First-principles data

4H-SiC, substitutional Rh impurity at the Si site (Rh_Si), 4H polytype, charge +1, on the Si site with 4 C at 1.89 to 1.90 Å, atom: Rh with 4 C at 1.97 to 2.00 Å, part of the defect / PBEsol ΔSCF on r²SCAN geometries (remark: such values missed their lab check, which had only other elements) / Rh 3d core-level binding energy shift relative to interstitial Rh in charge state -1 2.43 eV